Calculated properties

| compound | symmetry | case | theory | magnetic moment [μ_B/atom] |
|---|---|---|---|---|
| Pt3Fe2Ni5 | P4/mmm | on the lattice of Mn3Fe2Ni5 | WC | 0.9 |